Computed values

- C10H4Br4N2 in Cc, under 2 GPa: rVV10 CBM effective mass 2.44 mₑ
- 2H-WSe2 in P63/mmc, +2.25% shear strain between [11-20] and [1-100]: TASK (remark: doubtful) CBM effective mass 0.55 mₑ
- Ca1 N1 Sb1 Sr2 in Imma: DFT (r2SCAN) CBM effective mass 0.17 mₑ
- Ba3As2S8 in P-3m1, -1.5% biaxial strain in the (0001) plane: DFT-LDA CBM effective mass 0.36 mₑ
- Rb2CsNbO4 in I-42m: TASK (remark: doubtful) CBM effective mass 2.76 mₑ
- Mg2SnSe4 in I-42m: DFT (r2SCAN) CBM effective mass 0.30 mₑ
- C2H8ClNOGe in P-1, under 4.5 GPa: rev-vdW-DF2 CBM effective mass 1.21 mₑ
- C1 Se2 in P4_2/mnm: rev-vdW-DF2 (remark: doubtful: it relaxed to a cell whose proportions differ from the given one's by over 8%) CBM effective mass 1.10 mₑ
- Cd2 Mg1 S1 Se2 in Cmc2_1: AM05 CBM effective mass 0.15 mₑ
- Al1 In3 P2 Sb2 in Cm: DFT (r2SCAN) CBM effective mass 0.07 mₑ
- Na1 O5 P1 Ti1 in C2/c: DFT (PBEsol) (remark: doubtful) CBM effective mass 1.65 mₑ
- Tl2PdF3Cl in Amm2: DFT (PBEsol) CBM effective mass 1.04 mₑ